Simulation summary

When a S dopant on a N site (S_N) in wurtzite aluminum nitride (space group P6₃mc, hexagonal) (in its lowest form at each charge) is calculated with DD-r2SCAN (remark: not checked against measurements), the minimum principal component of the elastic dipole tensor, charge state +1, Fermi level at the valence band maximum (positive for expansion) is 13.7 eV, the second-largest principal value of the elastic dipole tensor Pij at q = +1 with the Fermi level at the valence band edge (positive sign for expansion) is 13.7 eV and the maximum eigenvalue of the elastic dipole tensor Pij for q = +1 and EF = E_VBM (positive = expansive) is 21.7 eV.

We ran DD-RSH-CAM on a Ru dopant on a Te site (Ru_Te) in alpha-tellurium dioxide (remark: this charge state isn't settled) and found that its dNN(Ru–O) at q = +4 is 1.65 Å, its Ru displacement from the ideal lattice site, charge state +4 is 0.41 Å, its dNN(Ru–O) at q = +1 is 1.72 Å, its Ru displacement from the ideal lattice site, charge state +1 is 0.26 Å, its dNN(Ru–O) at q = 0 is 1.80 Å and its Ru displacement from the ideal lattice site, charge state 0 is 0.26 Å.

We ran r2SCAN meta-GGA on a Be dopant on a Si site (Be_Si) in zinc-blende Ge₀.₅Si₀.₅ (ordered model, charge -2) and found that its off-centre shift of beryllium relative to the lattice site is 0.00 Å.

When the AlH₃Cl/Rh(111) adsorption system is calculated with rev-vdW-DF2 (remark: this method missed its lab check), the formation energy relative to Al(s), HCl(g) and H₂(g) is -4.26 eV.